- CsCd4As3 in P4/mmm, (001) surface, ending in half a plane of Cs over As, from the bulk band edges: r2SCAN+rVV10 electron affinity χ 1.39 eV
- (001)-oriented 6H-perovskite Ba3CaSb2O9 surface, a half-occupied layer of BaO termination above O and Sb, from the bulk band edges: HSE06 electron affinity χ 1.73 eV
- (0001)-oriented BiTiTaO6 surface in P-31c, a half-occupied layer of Bi termination above 3 O, from the bulk band edges: r2SCAN electron affinity χ 2.78 eV
- BaMnS2 in Cmcm, (010) surface, ending in S over Ba, from the bulk band edges: HSE06 electron affinity χ 3.25 eV
- (100)-oriented Sr3Ti2O5F4 surface in I4/mmm, Sr3Ti2O5F4 termination above Sr3Ti2O5F4, from the bulk band edges: HSE06 electron affinity χ 2.93 eV
- (10-4)-oriented KPrSiS4 surface in P21, K (out of K2Pr2Si2) termination above S, a half-occupied layer of K2Pr2Si2, 2 S, S, S, S, 2 S, KPr2Si2 (out of K2Pr2Si2) and 2 S, from the bulk band edges: r2SCAN+rVV10 (remark: 4f levels left out) electron affinity χ 1.37 eV
- (11-20)-oriented MgS surface in R3m, MgS termination above MgS, from the bulk band edges: r2SCAN electron affinity χ 2.69 eV
- (001)-oriented chalcopyrite MgGeSb2 surface, a half-occupied layer of Sb termination above MgGe, from the bulk band edges: HSE06 electron affinity χ 4.01 eV